Calculated properties

| Compound | Space group | Theory | Result | measured |
|---|---|---|---|---|
| Cs3VBr7 | No. 127 | r2SCAN+U+rVV10 | electron density-of-states effective mass 0.76 m_e; 300 K effective density of conduction-band states NC 1.7e+19 per cm³; splitting between the lowest CB and the next like-spin CB 0.11 eV; E_CBM(opposite spin) − E_CBM 1.07 eV; effective mass (holes) 4.2 m_e; DOS effective mass m*_DOS (holes) 11 m_e | - |
| CrNi2Pd9 | No. 123 | r2SCAN | ΔEf -0.02 eV/atom | - |
| Gd2GeO5 | No. 62 | r2SCAN | modulus of elasticity in shear 70.8 GPa; Young's modulus 183 GPa; ν 0.29; density ρ 7.14 g/cc; bulk modulus (K) 145 GPa; universal anisotropy index A^U 0.26 | Gd2GeO5 (P21/c): density = 7.07 g/cm³ |
| ThRu2Si2 | No. 139 | r2SCAN | wavelength at the reflectance minimum 400 nm; reflectivity at the dip 38 % | - |